Simulation summary

crystal & symmetry & theory & bulk modulus K [GPa] \\
\hline
MgZnSi2P4 & I-4 & DFT (r2SCAN) & 86 \\
AgMgInSe₃ & C222₁ & DFT (r2SCAN) & 50 \\
Cu₂HgSnTeSe₃ & Cm & r²SCAN+rVV10 & 60 \\
Ba4PtO6 & R-3c & DFT (r2SCAN) & 86 \\
monoclinic Sr₂CaWO₆ & - & r²SCAN+rVV10 & 132 \\
C15 HfFe₂ & Fd3̄m & DFT (r2SCAN) & 154 \\
InAlSeS₂ & Cmc2₁ & DFT (r2SCAN) & 26 \\
Y₂Co₁₅Al₂ & R3̄m & DFT (r2SCAN) & 157 \\
NiGaW₂O₈ & Pc & r²SCAN+U & 198 \\
CuGeAsS & Pmn2₁ & DFT (r2SCAN) & 76 \\
Ca₄OF₆ & P4₂/nmc & DFT (r2SCAN) & 86 \\
Pd₄ZnAl₃ & R3 & DFT (r2SCAN) & 161 \\